crystal, system, theory, remark, result
CH3CHCH2* → CH2CHCH2* + H* on Ir(211) already carrying 3.7 × 10¹⁴ O adatoms/cm², slab area 1.09 × 10⁻¹⁴ cm² per cell, harmonic transition-state theory on rev-vdW-DF2, "this method missed its lab check on clean surfaces' barriers; the barrier may be too high, as the path starts above the reactants' lowest state", "log10 of the forward rate constant in s⁻¹ (200 °C) 8.0; log10 of the forward rate constant in s⁻¹ (300 °C) 8.7; log10 of the forward rate constant in s⁻¹ (400 °C) 9.3; log10 of the backward rate constant in s⁻¹ (300 °C, per site at unit coverages) 6.0"
the reaction HCl* → Cl* + H* on Mo(110) precovered with 8.9 Cl per nm², 1.12 nm² cell, harmonic transition-state theory on optB88-vdW//rev-vdW-DF2, "the same calculation in rev-vdW-DF2 missed its lab check on clean surfaces' barriers; the barrier may be too high, as the path starts above the reactants' lowest state; the layer rearranges into a higher form than its reference, and a lower one may exist", "log10 of the forward rate constant in s⁻¹ (200 °C) 3.7; log10 of the forward rate constant in s⁻¹ (300 °C) 5.1; log10 of the forward rate constant in s⁻¹ (400 °C) 6.1; log10 of the reaction probability per collision from the gas (300 °C, if the layer doesn't block it) -6.8"
RuO(CH2CHCHCH2)(ads) → RuO(ads) + CH2CHCHCH2(ads) on Ru(10-15), -, harmonic transition-state theory on r2SCAN+rVV10//rev-vdW-DF2, "the same calculation in rev-vdW-DF2 missed its lab check on barriers; a bond is so stretched that an adsorbate may be little more than its pieces; the path may not begin at the reactant's pose; no saddle, as the path falls straight to the products", log10 of the forward rate constant in s⁻¹ (200 °C) 9.8; log10 of the forward rate constant in s⁻¹ (300 °C) 10.2; log10 of the forward rate constant in s⁻¹ (400 °C) 10.5
SiHI2* → SiHI* + I* on the Mo/Si-terminated (110) surface of tetragonal MoSi2, -, harmonic transition-state theory on RPBE//rev-vdW-DF2, -, "log10 of the forward rate constant in s⁻¹ (200 °C) 10.5; log10 of the forward rate constant in s⁻¹ (300 °C) 10.9; log10 of the forward rate constant in s⁻¹ (400 °C) 11.2; log10 of the backward rate constant in s⁻¹ (300 °C, per site at unit coverages) 11.1"
"CNH2(a) → CNH(a) + H(a) on the Si-terminated (111) face of TiSi2, Strukturbericht C54", -, harmonic transition-state theory on RPBE//rev-vdW-DF2, -, log10 of the forward rate constant in s⁻¹ (200 °C) 3.5; log10 of the forward rate constant in s⁻¹ (300 °C) 5.1; log10 of the forward rate constant in s⁻¹ (400 °C) 6.3
the reaction CH3C(CH2)CH3* → CH3C(CH)CH3* + H* on Mo/N-terminated β-Mo2N(001), -, harmonic transition-state theory on r2SCAN+rVV10//rev-vdW-DF2, the same calculation in rev-vdW-DF2 missed its lab check on barriers, "log10 of the forward rate constant in s⁻¹ (200 °C) 7.5; log10 of the forward rate constant in s⁻¹ (300 °C) 8.4; log10 of the forward rate constant in s⁻¹ (400 °C) 9.0; log10 of the backward rate constant in s⁻¹ (300 °C, per site at unit coverages) 7.3; log10 of the reaction probability per collision from the gas (300 °C) 0.0"
the reaction RhO(chd)* → RhO* + chd* on Rh(111), "chd: 1,3-cyclohexadiene", harmonic transition-state theory on rev-vdW-DF2, this method missed its lab check on barriers; DFT didn't follow the whole path, "log10 of the forward rate constant in s⁻¹ (200 °C) 3.5; log10 of the forward rate constant in s⁻¹ (300 °C) 4.9; log10 of the forward rate constant in s⁻¹ (400 °C) 5.9; log10 of the backward rate constant in s⁻¹ (300 °C, per site at unit coverages) 7.5"
reaction (Cp)* → cyclo[CCHCHCHCH]* + H* on N-terminated ε-TaN(10-11), -, harmonic transition-state theory on optB88-vdW//rev-vdW-DF2, the same calculation in rev-vdW-DF2 missed its lab check on barriers, "log10 of the forward rate constant in s⁻¹ (200 °C) 6.1; log10 of the forward rate constant in s⁻¹ (300 °C) 7.3; log10 of the forward rate constant in s⁻¹ (400 °C) 8.2; log10 of the backward rate constant in s⁻¹ (300 °C, per site at unit coverages) 0.2"